DFT results

Q: What does rev-vdW-DF2 give for acac transfer from adsorbed Al(acac)Cl2 to the Al/Rh-terminated RhAl(110) surface to leave adsorbed AlCl2 (acac: acetylacetonate) (remark: DFT didn't follow the whole path)?
A: The TS Al···O distance (bond cleavage) is 2.97 Å, the TS imaginary mode frequency with a frozen slab (absolute value) is 87 cm^-1, the net adsorbate charge at the transition state from Bader analysis is -0.42 e and the zero-point vibrational energy correction to the forward reaction barrier is -0.06 eV.

Q: What does r2SCAN+rVV10 give for the reaction HfCp(NMe2)3 → C11H22HfN3* + H* (by C-H scission; HfCp(NMe2)3 = (cyclopentadienyl)tris(dimethylamido)hafnium) at a full inhibitor layer of butanethiol (bound by BuSH → C4H9S* + ½ H2; 5.7 per nm²), less one molecule per cell, on bare ruthenium(0001) (1.57 nm² cell) (remark: an unconfirmed saddle)?
A: The Bader net atomic charge of the reacting Ru at the saddle point is 0.05 e, the Bader net atomic charge of the reacting C at the saddle point is 0.55 e and the Bader net atomic charge of the reacting H at the saddle point is -0.20 e.

Q: What does HSE06 on r2SCAN+rVV10 geometries give for a T-phase (P42/nmc) HfO2 (110) film with 6 layers of metal ions and vacuum on both sides (indexed on a 3.6 × 3.6 × 5.2 Å cell, with 1 HF taken up on each face per 26 Å² cell) (remark: not checked against measurements; it may have no barrier to the lower form; sensitive to the arrangement of H; only metastable; the k-mesh can miss a band edge)?
A: The mean electron affinity χ of the two faces, referenced to the bulk conduction band minimum is 2.71 eV.

Q: What does r2SCAN+rVV10 give for the B_Te defect in alpha-GeTe (No. 160)?
A: The Q_Bader(B), q = -3 is -0.81 e.